Simulation summary

When CuSiF6·4H2O (P21/c) is calculated with r2SCAN+rVV10, the elastic stiffness C46 is -2.6 GPa. We ran r2SCAN on Sr2Pd3Ge (R-3m) and found that its elastic stiffness C11 is 133 GPa, its elastic stiffness C12 is 51.0 GPa, its elastic stiffness C13 is 61.8 GPa, its elastic stiffness C33 is 145 GPa, its elastic stiffness C44 is 12.2 GPa and its elastic stiffness C14 is -2.0 GPa.